Ga6MgY (P4/mmm, no. 123) by r2SCAN -> mean Y Bader volume 15.3 Å^3, mean Mg Bader volume 6.0 Å^3, mean Ga Bader volume 21.0 Å^3
dimorphite (As4S3) (Pnma) by r2SCAN+rVV10 -> mean As Bader volume 24.8 Å^3, mean S Bader volume 28.7 Å^3
FeMn2Si (Pmmm, no. 47) by r2SCAN -> mean Mn Bader volume 11.0 Å^3, mean Fe Bader volume 11.8 Å^3, mean Si Bader volume 14.7 Å^3
Bi3Pt4CaBa2 (P-4m2, no. 115) by r2SCAN+rVV10 -> mean Ba Bader volume 27.1 Å^3, mean Ca Bader volume 14.0 Å^3, mean Pt Bader volume 28.6 Å^3, mean Bi Bader volume 26.3 Å^3
Ni3Mg2P (R-3m, no. 166) by r2SCAN -> mean Mg Bader volume 5.5 Å^3, mean Ni Bader volume 15.8 Å^3, mean P Bader volume 17.4 Å^3
Sn4Ti3Sc2 (P21/c, no. 14) by r2SCAN -> mean Sc Bader volume 12.9 Å^3, mean Ti Bader volume 12.9 Å^3, mean Sn Bader volume 31.4 Å^3
AgNaP2O6 (C2/c, no. 15) by r2SCAN -> mean Na Bader volume 8.7 Å^3, mean Ag Bader volume 17.3 Å^3, mean P Bader volume 3.0 Å^3, mean O Bader volume 15.4 Å^3
CuP3O9 (Cc, no. 9) by r2SCAN -> mean Cu Bader volume 7.4 Å^3, mean P Bader volume 2.8 Å^3, mean O Bader volume 15.1 Å^3